Calculated properties

| crystal | symmetry | system | theory | remark | isotropic hyperfine interaction with the ²⁹Si nucleus [MHz] | b(²⁹Si) (A∥ = a + 2b) [MHz] |
|---|---|---|---|---|---|---|
| diamond cubic Si | - | In_{Si}–Au_{Si} complex, charge -1, spin 1/2, about Cs symmetry, nucleus: Si with 4 Si at 2.32 to 2.36 Å, 4.7 Å from the atom with the most spin, mean of 2 alike | DD-PBE0 on HSE06 geometries | the isotropic part lacks core polarization | -12.9 | -2.48 |
| 4H-SiC | P63mc | B_{C}–Al_{Si} complex, 4H polytype, charge +1, spin 1/2, on the hexagonal site of Si and the quasi-cubic site of C, about Cs symmetry, nucleus: Si with 4 C at 1.88 to 1.89 Å, 4.74 Å from the atom with the most spin, mean of 2 alike | PBEsol on HSE06 geometries | this charge is never the stable one; probably depends on the cell's size; rough, as it's sensitive to the k-mesh; the isotropic part lacks core polarization | 4.67 | -1.57 |
| quartz (SiO2) | P3221 | S_{O}–N_{O} complex, charge 0, spin 1/2, about C1 symmetry, nucleus: Si with 2 O at 1.61 to 1.62 Å, 1 N at 1.68 Å and 1 S at 2.09 Å, 1.68 Å from the atom with the most spin | DFT-HSE06 | the isotropic part lacks core polarization | 36.1 | -0.96 |
| β-Si3N4 | - | Tc_{Si}, charge +1, spin 1, about Cs symmetry, nucleus: Si with 4 N at 1.71 to 1.75 Å, 3.13 Å from the atom with the most spin | PBEsol on HSE06 geometries | the isotropic part lacks core polarization | -7.86 | -1.11 |
| hafnon (HfSiO4) | - | P_{Si}–F_{O} complex, charge -1, spin 1/2, about C1 symmetry, nucleus: Si with 4 O at 1.66 to 1.74 Å and 1 P at 2.45 Å, 2.45 Å from the atom with the most spin | PBEsol on HSE06 geometries | this charge is never the stable one; the isotropic part lacks core polarization | -38.2 | -4.15 |